Simulation summary

Mo2O6V (space group P42/mnm), neutral O vacancy (Vac_O) (site 1 of 2), supercell of 36 atoms by DFT-LDA → average DOS within approximately ±0.4 eV of the Fermi level 0.544 states/eV per atom, spin polarisation in the vicinity of the Fermi level 32.02 %, net spin magnetic moment per cell 4.872 Bohr magnetons, highest spin moment of any atom 1.102 Bohr magnetons